Simulation summary

r2SCAN+rVV10 gives a Mo adatom on bare GaN(10-10) (remark: the adatom is metastable, as it's lower once it enters or rearranges the surface) a shortest distance to an N atom at the most stable adsorption site of 2.05 Å, a height above the topmost atom of the clean surface at the most stable adsorption site of 1.39 Å, a QTAIM (Bader) charge at the minimum-energy site of 0.85 e and an adatom local spin magnetic moment, magnitude, by Hirshfeld analysis at the energetically most favorable site of 2.38 μ_B. r2SCAN+rVV10 predicts that a Zn adatom on bare TiN(100) (remark: the program warned about an electronic state) has a d_min(adatom–N) at the saddle point of the lowest-energy hopping path of 2.93 Å, a hTS of the easiest hop (zero at the clean surface's outermost atom) of 2.50 Å, a Bader charge at the saddle point for the most favorable hop of -0.06 e and a magnitude of the adatom's Hirshfeld spin moment at the transition state of the lowest-barrier hop of 0.00 μ_B.